ordered In₀.₅Ga₀.₅S₀.₂₅Se₀.₇₅ [P3m1], uniaxial strain ε = -1% along [112̄0]
functional: hybrid DFT (HSE06)
calculated smallest valence-to-conduction band gap at the same k-point: 1.303 eV

NaSbO3 [R-3], on the lattice of NaBiO3
functional: HSE06@PBE
calculated smallest valence-to-conduction band gap at the same k-point: 3.584 eV
experiment: unstrained NaSbO3 (ilmenite, R-3): band gap 3.6 eV